First-principles data

Compound & Space group & Method & Volume at 300 K with vibrations by r2SCAN [Å³ per atom] \\
\hline
HfCu & P4/nmm & r²SCAN, at 300 K with vibrations & 16.83 \\